Formula & Case & Method & Remark & Core-level Ga 2p binding-energy shift (relative to its element's mean in the defect-free film) [eV] \\
\hline
InGaZnO4 in the amorphous phase & Ga atom (with a share of the trapped electrons; neighbours O at 1.90, 1.93 and 1.94 Å; nearest metal Zn at 2.49 Å; 3.8 Å from the defect) at an O vacancy (charge 0; the missing O was bonded to 2 Ga and 1 Zn; nearest metals Ga at 2.3 Å, Zn at 2.7 Å, Ga at 3.1 Å, Ga at 3.2 Å and Zn at 3.5 Å) & r2SCAN ΔSCF & not checked against measurements; a learned potential made the glass; includes a lasting rearrangement of the glass & -0.72 \\